{"compound": "Rb4AgCl5", "space_group": "Immm, no. 71", "method": "PBE", "volume [Å³/atom]": 33.8}